* bare anatase-phase TiO2 (101) substrate, C atom (bonded to H, O and 2 C) of intact adsorbed iPrOH, surface coverage 0.86 nm⁻²: PBEsol ΔSCF on r2SCAN+rVV10 geometries C 1s core-level binding energy (CLBE, from the surface's pre-adsorption vacuum level, aligned to one measured peak) 292.07 eV
* clean m-HfO2(001), C atom (bonded to H and 2 C, and to Hf of the surface; one of 2 alike) of intact adsorbed Ru(EtCp)2, surface coverage 0.95 nm⁻²: HSE06 ΔSCF on r2SCAN+rVV10 geometries (remark: its lab check passed, but had no case like this; the surface is metastable, as it has a lower form; partly dissociated, with a bond stretched by over 18%; a bond of the surface opens) C 1s core-level binding energy (CLBE, from the surface's pre-adsorption vacuum level, aligned to one measured peak) 289.89 eV
* α-cristobalite SiO2(101) slab carrying 4.9 NH2 per nm² of surface, C atom (in C4H10AlO; bonded to 3 H and C; one of 2 alike) of the adsorbed product of the step N-H* + AlMe2(OiPr) → N-AlMe(OiPr)* + CH4, surface coverage 0.61 nm⁻²: HSE06 ΔSCF on r2SCAN+rVV10 geometries (remark: its lab check passed, but had no case like this; one of several forms of this termination; the surface is metastable, as it has a lower form; the product may have lower forms) C 1s core-level binding energy (CLBE, from the surface's pre-adsorption vacuum level, aligned to one measured peak) 288.66 eV
* clean amorphous Al2O3, C atom (in C5H7O2; bonded to O and 2 C; one of 2 alike) of reacted acetylacetone (enol) (split into C5H7O2 (on Al) and H (on O)), surface coverage 0.90 nm⁻²: HSE06 ΔSCF on r2SCAN+rVV10 geometries (remark: one small patch, and a learned potential made the glass; other products may be lower; less sure, as electrons probably drifted into a level that the hole pulls down) C 1s core-level binding energy (CLBE, from the surface's pre-adsorption vacuum level, aligned to one measured peak) 293.56 eV
* pristine copper (111) substrate, C atom (bonded to 2 H, N and C; one of 2 alike) of intact adsorbed HNEt2, surface coverage 1.14 nm⁻²: PBEsol ΔSCF on r2SCAN+rVV10 geometries (remark: its lab check passed, but had no case like this; the hole is probably overscreened in this small cell) C 1s core-level binding energy relative to EF (calibrated against one experimental peak) 285.72 eV
* Mo(110), with half a layer of O in threefold hollows (2×1), C atom (bonded to 2 H, O and C; C-O 1.44 Å, C-C 1.51 Å; one of 2 alike) of intact adsorbed Si(OEt)4, coverage 0.89 per nm²: RPBE ΔSCF on r2SCAN+rVV10 geometries (remark: its lab check passed, but had no case like this; at best metastable, as a reacted form is lower; the hole is probably overscreened in this small cell) C 1s core-level binding energy relative to EF (calibrated against one experimental peak) 286.88 eV
* clean Cu2O(111) surface, C atom (in C3H9Si; bonded to 3 H and Si; one of 3 alike) of reacted SiHMe3 (split into C3H9Si (on O) and OH (with O from the slab, with no bond to the surface)), surface coverage 0.81 nm⁻²: HSE06 ΔSCF on r2SCAN+rVV10 geometries (remark: its lab check passed, but had no case like this; another termination may be more stable; the surface is metastable, as it has a lower form; includes a rearrangement of the slab; other products may be lower) C 1s core-level binding energy (CLBE, from the surface's pre-adsorption vacuum level, aligned to one measured peak) 289.54 eV
* adsorbate-free In2O3(111) in the bixbyite structure, C atom (bonded to H and 2 C; one of 5 alike) of intact adsorbed aniline, surface coverage 0.56 nm⁻²: PBEsol ΔSCF on r2SCAN+rVV10 geometries C 1s core-level binding energy (CLBE, from the surface's pre-adsorption vacuum level, aligned to one measured peak) 290.33 eV
* β-Si3N4(0001) with 6.0 NH2 and 6.0 NH per nm², C atom (in C8H20N3W; bonded to N and 3 C; one of 2 alike) of the adsorbed product of the step N-W(NtBu)2(NMe2)* + NH3 → N-W(NtBu)2(NH2)* + HNMe2 (earlier: W(NtBu)2(NMe2)2 binds at N-H and loses NMe2 as HNMe2), coverage 0.67 per nm²: HSE06 ΔSCF on r2SCAN+rVV10 geometries (remark: its lab check passed, but had no case like this; the product may have lower forms) C 1s core-level binding energy (CLBE, from the surface's pre-adsorption vacuum level, aligned to one measured peak) 290.24 eV
* clean β-Ga2O3(010) surface, C atom (bonded to 3 H and C; C-C 1.52 Å) of intact adsorbed acetylacetone (enol), surface coverage 0.73 nm⁻²: r2SCAN ΔSCF on r2SCAN+rVV10 geometries (remark: its lab check passed, but had no case like this; the surface is metastable, as it has a lower form; at best metastable, as a reacted form is lower; a bond of the surface opens) C 1s core-level binding energy (CLBE, from the surface's pre-adsorption vacuum level, aligned to one measured peak) 289.96 eV
* bare GaN(10-10), C atom (bonded to 2 H and C, and to N of the surface) of intact adsorbed C2H4, coverage 1.01 per nm²: PBEsol ΔSCF on r2SCAN+rVV10 geometries (remark: its lab check passed, but had no case like this) C 1s core-level binding energy (CLBE, from the surface's pre-adsorption vacuum level, aligned to one measured peak) 290.31 eV
* bare W(110), C atom (bonded to H and 2 C, and to 2 W of the surface) of intact adsorbed ZrCp(NMe2)3, coverage 0.88 per nm²: RPBE ΔSCF on r2SCAN+rVV10 geometries (remark: its lab check passed, but had no case like this; partly dissociated, with a bond stretched by over 18%) C 1s core-level binding energy relative to EF (calibrated against one experimental peak) 284.64 eV
* bare monoclinic ZrO2(001), C atom (in C5H7O2; bonded to H and 2 C) of reacted acetylacetone (enol) (split into C5H7O2 (on Zr) and H (on O)), coverage 0.93 per nm²: r2SCAN ΔSCF on r2SCAN+rVV10 geometries (remark: its lab check passed, but had no case like this; the surface is metastable, as it has a lower form; other products may be lower) C 1s core-level binding energy (CLBE, from the surface's pre-adsorption vacuum level, aligned to one measured peak) 290.31 eV
* Si(111), with one H on each top Si atom, C atom (in C2H2F3O2; bonded to H, 2 O and C) of reacted CF3COOH (turned into C2H2F3O2 (with H from the slab, on Si)), coverage 0.87 per nm²: HSE06 ΔSCF on r2SCAN+rVV10 geometries (remark: other products may be lower) C 1s core-level binding energy (CLBE, from the surface's pre-adsorption vacuum level, aligned to one measured peak) 293.34 eV
* Ru(0001), with a quarter layer of O in hcp hollows (2×2), C atom (bonded to H and 2 C, and to Ru of the surface; C-C 1.45 to 1.53 Å, C-surface Ru 2.18 Å; one of 2 alike) of intact adsorbed CpH, coverage 0.99 per nm²: RPBE ΔSCF on r2SCAN+rVV10 geometries (remark: its lab check passed, but had no case like this; a bond of the surface opens) C 1s core-level binding energy relative to EF (calibrated against one experimental peak) 283.56 eV
* pristine platinum (111) substrate, C atom (bonded to H, N and C, and to Pt of the surface; one of 2 alike) of intact adsorbed pyridine, surface coverage 0.94 nm⁻²: PBEsol ΔSCF on r2SCAN+rVV10 geometries (remark: its lab check passed, but had no case like this) C 1s core-level binding energy relative to EF (calibrated against one experimental peak) 284.99 eV
* bare AlN(10-10), C atom (in C2H6N; bonded to 3 H and N; C-N 1.42 Å) of reacted HfCp(NMe2)3 (split into C9H17HfN2 (on Al and N) and C2H6N (on Al)), coverage 0.59 per nm²: HSE06 ΔSCF on r2SCAN+rVV10 geometries (remark: its lab check passed, but had no case like this; other products may be lower) C 1s core-level binding energy (CLBE, from the surface's pre-adsorption vacuum level, aligned to one measured peak) 290.49 eV
* pristine tantalum (110) substrate, C atom (in CO; bonded to O, and to 4 Ta of the surface) of the adsorbed product of the step Mo(CO)6 → Mo(CO)5* + CO*, surface coverage 0.81 nm⁻²: PBEsol ΔSCF on r2SCAN+rVV10 geometries (remark: its lab check passed, but had no case like this; the product may have lower forms) C 1s core-level binding energy relative to EF (calibrated against one experimental peak) 284.37 eV
* bare Rh(111), C atom (bonded to 3 H and N; one of 6 alike) of intact adsorbed Al(NMe2)3, coverage 1.01 per nm²: RPBE ΔSCF on r2SCAN+rVV10 geometries (remark: its lab check passed, but had no case like this) C 1s core-level binding energy relative to EF (calibrated against one experimental peak) 285.33 eV
* ZnO(0001) (wurtzite, hydroxylated, 5.6 bridging OH/nm²), C atom (bonded to 3 H and N; one of 2 alike) of intact adsorbed HNMe2, surface coverage 0.92 nm⁻²: PBEsol ΔSCF on r2SCAN+rVV10 geometries (remark: the slab has an unscreened polarization field; the slab's own field lowers the top's lines by roughly 0.2 eV against the substrate's; a bond of the surface opens) C 1s core-level binding energy (CLBE, from the surface's pre-adsorption vacuum level, aligned to one measured peak) 289.63 eV